Simulation summary

KZn2BO3Cl2 [R32, #155], +1.5% biaxial strain in the (0001) plane, other dimensions held; GGA-PBEsol (remark: without LO-TO splitting); top optical phonon 1228 cm⁻¹
SrAg3AlGa [P63/mmc, #194]; HSE06 hybrid DFT; volume 21.1 Å³ per atom
CsY2TlS4 [P-6m2, #187]; rVV10+SOC; elastic constant C33 87.48 GPa; elastic constant C44 24.39 GPa; Poisson's ratio (Hill average) 0.270; longitudinal speed of sound in a polycrystal 4.133 km/s; transverse speed of sound in a polycrystal 2.319 km/s; elastic Debye temperature 253.9 K
VRu3 [Pm-3m, #221]; HSE06 hybrid DFT; computed band gap 0.00 eV
TiPt2S2Se4 [C2/m, #12]; HSE06+D3(BJ) (remark: without LO-TO splitting); top optical phonon 342 cm⁻¹
Al4TeSe2S [Pm]; HSE06+D3(BJ); mean electron mass 0.41 electron masses
Cs3Li3P2 [R-3m, #166]; MACE-MPA-0 (machine-learned potential); shear modulus (Hill average) 6.20 GPa; Young's modulus (Hill average) 16.65 GPa; elastic constant C11 27.00 GPa; elastic constant C12 11.23 GPa; elastic constant C13 14.19 GPa; elastic constant C33 24.40 GPa
Sr4SnGeO8 [C2/m, #12]; rigid-ion Morse (force field); shear modulus (Hill average) 59.74 GPa; Young's modulus (Hill average) 154.0 GPa; Poisson's ratio (Hill average) 0.289; longitudinal speed of sound in a polycrystal 5.957 km/s; transverse speed of sound in a polycrystal 3.246 km/s; elastic Debye temperature 447.1 K